| crystal | symmetry | functional | nearest neighbours (Pt–Si) [Å] | nearest neighbours (Pt–Ge) [Å] | nearest neighbours (Ca–Pt) [Å] |
|---|---|---|---|---|---|
| Ca<sub>2</sub>Pt<sub>4</sub>GeSi<sub>3</sub> | P-4m2 | DFT-r2SCAN | 2.39 | 2.48 | 3.20 |